First-principles data

r²SCAN gives Cu<sub>2</sub>MoSe<sub>4</sub> (space group I-42m) a formation energy of -0.4 eV per atom.
r2SCAN+rVV10 gives Mg<sub>2</sub>In<sub>2</sub>Se<sub>5</sub> (space group C2) a formation energy of -1.0 eV per atom.
optB86b-vdW gives Cd(NH<sub>2</sub>)I (space group Pmm2) a formation energy of -0.3 eV per atom.
r²SCAN gives Th3Co2Ge7 (space group Cmmm) a formation energy of -0.6 eV per atom.
r²SCAN predicts that Mg3Sc2Si3O12 (space group I-42d) has a formation energy of -3.3 eV per atom.
r²SCAN predicts that TiFeH<sub>3</sub> (space group P4mm) has a formation energy of -0.2 eV per atom.
r²SCAN gives Rb4LiYO4 (space group I222) a formation energy of -1.9 eV per atom.
r²SCAN gives tetragonal CsAuBr3 perovskite (space group I4/mmm) a formation energy of -1.0 eV per atom.
HSEsol gives chalcopyrite AgGaS<sub>2</sub> (space group I-42d) a formation energy of -0.6 eV per atom. As measured, it has a formation enthalpy of -302.8 kJ/mol (298 K, EMF).
PBE gives Eu<sub>2</sub>Mn<sub>2</sub>S<sub>3</sub>I<sub>2</sub> (space group P-3m1) a formation energy of -1.2 eV per atom.
r2SCAN+rVV10 gives RbAg2As (space group I41/amd) a formation energy of -0.1 eV per atom.
r²SCAN predicts that Ta2ReCo (space group Fm-3m) (no spin) has a formation energy of -0.2 eV per atom.